{"compound": "4H-silicon carbide", "system": "nitrogen interstitial defect (N_i), 4H polytype, charge 0, spin 1/2, about Cs symmetry, nucleus: Si with 1 N at 1.71 Å and 3 C at 1.84 to 1.91 Å, 2.52 Å from the atom with the most spin, mean of 2 alike", "method": "r2SCAN on HSE06 geometries", "atomic spin population (Voronoi partitioning) [electrons]": 0.023}
{"compound": "diamond cubic silicon", "space_group": "Fd-3m, #227", "system": "yttrium interstitial defect (Y_i), charge +2, spin 1/2, about C3v symmetry, nucleus: Si with 4 Si at 2.33 to 2.54 Å and 1 Y at 2.87 Å, 2.87 Å from the atom with the most spin, mean of 3 alike", "method": "r2SCAN on HSE06 geometries", "atomic spin population (Voronoi partitioning) [electrons]": 0.078}
{"compound": "beta-Si3N4", "space_group": "P63/m", "system": "Mg on Si's site next to a vacancy of N, charge -2, spin 1/2, on the N site with 3 Si at a mean 1.73 Å, about Cs symmetry, nucleus: Si with 3 N at 1.77 to 1.78 Å, 2.95 Å from the atom with the most spin", "method": "PBEsol on HSE06 geometries", "atomic spin population (Voronoi partitioning) [electrons]": 0.270}
{"compound": "monoclinic hafnium oxide", "system": "tin-vacancy pair (SnHf–VO), charge -1, spin 1/2, on the O site with 3 Hf at a mean 2.08 Å, about C1 symmetry, nucleus: Hf with 6 O at 2.03 to 2.19 Å, 3.4 Å from the atom with the most spin", "method": "DD-PBE0 on HSE06 geometries", "atomic spin population (Voronoi partitioning) [electrons]": 0.100}
{"compound": "alpha-quartz silica", "space_group": "P3221, #154", "system": "oxygen–silicon divacancy (VO–VSi), charge -1, spin 1/2, about C1 symmetry, nucleus: Si with 4 O at 1.60 to 1.62 Å, 6.52 Å from the atom with the most spin", "method": "DD-PBE0 on HSE06 geometries", "atomic spin population (Voronoi partitioning) [electrons]": 0.001}